{"formula": "GaCrV2O6", "sg": "R3", "xc": "r2SCAN+U", "volume [Å³ per atom]": 9.9}
{"formula": "Li2ZnSiTe4", "sg": "I-4", "xc": "r2SCAN+rVV10", "volume [Å³ per atom]": 28.8}